Compound & System & Functional & Shortest O_ads–Ir_surf bond distance [angstrom] \\
\hline
iPrOH adsorbed on bare Ir(111) & coverage 0.98 per nm², intact & rev-vdW-DF2 & 2.26 \\